B5N3As2 [Cm], Te substituting for As (site 1 of 2), 1 in 6 / r²SCAN+D3(BJ)+SOC (remark: doubtful: it includes the strain energy of another functional's geometry) / substitutional energy 4.64 eV
chalcopyrite AgInSe2 [I-42d], Nb substituting for In, 1 in 8 / r²SCAN+rVV10 / substitutional energy 0.86 eV
Zr-Ir-Co compound ZrIrCo4 [F-43m, No. 216], rhodium-on-cobalt substitution, 1 of 16 replaced / optB88-vdW (remark: doubtful: it includes the strain energy of another functional's geometry) / substitutional energy 0.19 eV
Ba2LaTaO6 (barium lanthanum tantalum oxide) [R-3, No. 148], magnesium-on-barium substitution, 1 of 6 replaced / PET-OMat-S (machine-learned potential) / substitutional energy 1.96 eV
Ba-Pt-Cu compound BaPt3Cu2 [P6/mmm, No. 191], rubidium-on-barium substitution, 1 of 6 replaced / PBEsol (remark: doubtful) / substitutional energy 2.72 eV
InGa2P2As [Pmm2, No. 25], sulfur-on-arsenic substitution (next to 4 Ga), 1 of 4 replaced / MACE-MPA-0 (machine-learned potential) / substitutional energy -0.23 eV
PtPS [P2_13, No. 198], selenium-on-sulfur substitution, 1 of 16 replaced / PET-OMAD-S (machine-learned potential) / substitutional energy 0.26 eV
W3B2 [P4/mbm], Ga substituting for B, 1 in 12 / PET-OMat-S (machine-learned potential) / substitutional energy 2.59 eV
InGa3Te3Se [P3m1, No. 156], bismuth-on-selenium substitution, 1 of 4 replaced / rev-vdW-DF2 (remark: doubtful) / substitutional energy 1.72 eV
TiCoSi (titanium cobalt silicide) [P-62m, No. 189], cadmium-on-cobalt substitution, 1 of 9 replaced / SevenNet-l3i5 (machine-learned potential) / substitutional energy 2.01 eV
Mo3RuCo2Si3 (molybdenum ruthenium cobalt silicide) [P3m1, No. 156], gallium-on-silicon substitution (next to 3 Co, 3 Mo, 1 Ru and 3 Si), 1 of 12 replaced / MACE-MPA-0 (machine-learned potential) / substitutional energy 0.53 eV
rocksalt tin monotelluride [Fm-3m, No. 225], germanium-on-tellurium substitution, 1 of 16 replaced / HSE06 (remark: doubtful) / substitutional energy 1.88 eV
RhSi2 (rhodium silicide) [C2/m, No. 12], platinum-on-rhodium substitution, 1 of 12 replaced / PBEsol / substitutional energy 0.13 eV
Y3Se2 (yttrium selenide) [P-3m1, No. 164], tellurium-on-selenium substitution, 1 of 14 replaced / r2SCAN / substitutional energy 1.22 eV
In-Au-Pd-Sn compound In3Au3PdSn2 [P3m1, No. 156], cadmium-on-tin substitution (10-fold site), 1 of 8 replaced / PET-OMat-S (machine-learned potential) / substitutional energy -0.13 eV
Sr2Ag3Zn [Fmmm], Na substituting for Sr (next to 8 Ag and 4 Zn), 1 in 12 / PBEsol / substitutional energy 1.10 eV
CsCu3S2 (cesium copper sulfide) [P-3m1, No. 164], selenium-on-sulfur substitution, 1 of 12 replaced / PET-OMat-S (machine-learned potential) / substitutional energy 0.29 eV
Li3H3N2 [Pm, No. 6], oxygen-on-nitrogen substitution (4-fold site), 1 of 8 replaced / MACE-MPA-0 (machine-learned potential) / substitutional energy -1.12 eV
RbTl2InBr4 (rubidium thallium indium bromide) [P2/m, No. 10], mercury-on-thallium substitution (site 1 of 2), 1 of 8 replaced / HSE06 (remark: doubtful: it includes the strain energy of another functional's geometry) / substitutional energy 1.74 eV
WMo2S5Te [P3m1, No. 156], arsenic-on-tellurium substitution, 1 of 7 replaced / rVV10 / substitutional energy 0.05 eV
Pb5S2SeTe2 [C2, No. 5], arsenic-on-sulfur substitution (site 1 of 2), 1 of 6 replaced / SOGGA11 (remark: doubtful: it includes the strain energy of another functional's geometry) / substitutional energy 1.02 eV
Sr-La-Ir-Ga compound SrLaIr2Ga2 [P-3m1, No. 164], platinum-on-iridium substitution, 1 of 8 replaced / optB86b-vdW (remark: doubtful: it includes the strain energy of another functional's geometry) / substitutional energy -0.93 eV
scandium orthoaluminate perovskite, lead-on-scandium substitution, 1 of 8 replaced / MACE-MPA-0 (machine-learned potential) / substitutional energy 7.53 eV
TiCu2Ga [Fm-3m], Pt substituting for Cu, 1 in 16 / r2SCAN / substitutional energy -1.37 eV